Calculated properties

Compound & Space group & System & Theory & Relaxation volume of the Os solute [Å³] \\
\hline
Co6GeSi & P4/mmm & dilute Os solute & r2SCAN meta-GGA & 6.1 \\